At the PBEsol on HSE06 geometries level, Si_Ga–Va_In in indium gallium zinc oxide (P2/m, #10) (Ga and Zn ordered in rows, charge -1, spin 1/2, on the In site with 6 O at a mean 2.19 Å, about C1 symmetry, nucleus: In with 6 O at 2.14 to 2.24 Å, 5.06 Å from the atom with the most spin) shows a C_Q(¹¹⁵In) of 154 MHz and a ∫(ρ↑ − ρ↓) dV over the atom's Voronoi cell of 0.000 electrons.
According to HSE, Mg_In–Va_In in c-indium sesquioxide (charge 0, spin 1, on the In site with 6 O at a mean 2.18 Å and the In site with 6 O at a mean 2.19 Å, about C1 symmetry, nucleus: In with 5 O at 2.09 to 2.16 Å, 2.97 Å from the atom with the most spin) has a C_Q(¹¹⁵In) of 324 MHz, a quadrupole asymmetry parameter of 0.27, a ∫(ρ↑ − ρ↓) dV over the atom's Voronoi cell of 0.001 electrons, a s-projected spin magnetization within the atom's PAW sphere of -0.001 electrons and a d-projected spin magnetization within the atom's PAW sphere of 0.001 electrons.